Calculated properties

formula	space group	system	method	calculated electronic band gap [eV]	experiment
K2CdSnS4	I-42m	-	TASK	3.6	K2CdSnS4 (monoclinic): band gap 2.2 eV
Cd5Sn3Se8	R-3m	under biaxial strain of -3% in the (0001) plane	HSE	0.0	-
Ge6SiC	P3m1	under biaxial strain of -1.5% in the (0001) plane	HISS	0.0	-
AlSiS	R-3m	-	optB88-vdW	1.0	-
CdZr3N4	I4/mmm	-	r²SCAN	0.0	-
CaAg2S2	P-3m1	-	r2SCAN50	4.5	-
YRh	P21/m	-	N12	0.0	-
In2Al2PAs3	P3m1	under biaxial strain of +2.4% in the (10-10) plane	DD-RSH-CAM	1.2	-
La2CCl2	P-3m1	-	TM	0.5	-
AsTeS2	P1	-	evGW@r2SCAN	1.4	-
InAl2NAs2	Cm	-	HSE	0.0	-
Sc2TeSe3	P1	under biaxial strain of -4.5% in the (010) plane	r2SCANh	0.9	-
B5P3AsSb	R3m	-	HSE	0.7	-
Sc2YN3	Cmcm	with the lattice vectors of Sc2InN3	HSE	0.8	-
Ti4IrAu	P4/mmm	-	WC	0.0	-
NaLi2ScP2	P-3m1	-	GGA-PBEsol	0.2	-
MgMn3SeSTe2	Pm	with the lattice vectors of MgCd3SeSTe2	HLE17	1.4	-
Na2CdSnSe4	I-4	with the lattice vectors of Na2CdSnS4	TASK	3.0	-
AgAlSe2	P3m1	under uniaxial strain of +1.5% in the [1-100] direction	PBE0	2.6	unstrained AgAlSe2 (chalcopyrite, I-42d): band gap 2.55 eV
ZrGaSe	P4/nmm	-	MVS	0.0	-
VInPF6	P3	-	HSE	3.6	-
Zr2Sn2PtS10	P-3m1	at 1 GPa	RS-DDH	1.2	-
Ti2Ta3	R-3m	-	TPSS	0.0	-
In4NPAs2	Amm2	-	HSE	0.0	-